First-principles data

Calculations on the reaction Ir(MeCp)(cod)* → Ir(MeCp)* + cod* on Ir(111) precovered with 5.6 CO per nm² (1.61 nm² cell, cod: 1,5-cyclooctadiene) with rev-vdW-DF2 (remark: a lower path, on which other bonds change too, may exist; DFT didn't follow the whole path) yield a r(Ir···C) of the scissile bond in the transition structure of 2.10 Å, a ν_imag of the transition state (magnitude, slab frozen) of 122 1/cm, a total net Bader charge of the adsorbed species in the TS geometry of 0.52 e and a zero-point energy correction to the forward activation energy of -0.17 eV.